First-principles data

When a Hf atom (in C16H41HfN4; bonded to 4 N, and to O of the surface) of reacted Hf(NEt2)4 (turned into C16H41HfN4 (with H from the slab, on O)) on amorphous Al2O3 with 7.2 OH groups/nm² (adsorption density 0.45 nm⁻²) is calculated with r2SCAN+rVV10 (remark: one small patch, and a learned potential made the glass; the surface is metastable, as it has a lower form; other products may be lower), the shortest bond length Hf-N is 2.05 Å, the longest bond length Hf-N is 2.52 Å, the bond length Hf-O (to the surface) is 1.93 Å and the height above the adsorbate-free surface's top heavy atom is 1.9 Å.